With r2SCAN meta-GGA, we obtain for PKU-5 (Al4B6O15) a formation energy of -2.88 eV/atom.

With r2SCAN+rVV10, we obtain for hexagonal barium platinum arsenide BaPtAs (space group P6_3/mmc) a formation energy of -1.12 eV/atom.